r²SCAN gives Ar bound to the Al vacancy in titanium monoaluminide [P4/mmm] (Ar adjacent to 4 Ti and 4 Al) (remark: run without spin, though r2SCAN would give the crystal moments) a shortest Ar-Ti interatomic distance of 2.54 Å, a shortest Ar-Al interatomic distance of 3.01 Å and an off-centre distance of argon from the closest ideal aluminum site (vacated) of 0.68 Å.